DFT results

Q: What does hybrid DFT (HSE06) give for Sr2CaNAs (Imma)?
A: The hole mass (harmonic mean over directions) is 0.286 m_e.

Q: What does PET-OMat-S (machine-learned potential) give for InBa2SbP (P2_1/m)?
A: The volume is 37.1 Å³ per atom.